diamond cubic Si, defect pair of substitutional Au and interstitial F, charge -1, spin 1/2, about Cs symmetry, nucleus: Si with 4 Si at 2.34 to 2.36 Å, 7.75 Å from the atom with the most spin, mean of 2 alike
functional: PBEsol on HSE06 geometries
remark: a mean over unlike nuclei or directions; sensitive to the k-mesh
N↑ − N↓ in the atom's Voronoi cell: 0.017 electrons

4H-SiC, defect pair of a N dopant on a C site and an O dopant on a C site, 4H polytype, charge 0, spin 1/2, on the hexagonal site of C and the quasi-cubic site of C, about Cs symmetry, nucleus: Si with 3 C at 1.86 to 2.00 Å and 1 Si at 2.47 Å, 2.47 Å from the atom with the most spin
functional: r2SCAN on HSE06 geometries
remark: this charge is never the stable one
N↑ − N↓ in the atom's Voronoi cell: 0.012 electrons